DFT results

Within r2SCAN meta-GGA, orthorhombic PdPt5Zn2 (Pbam) is found to have a formation energy per atom of -0.36 eV/atom.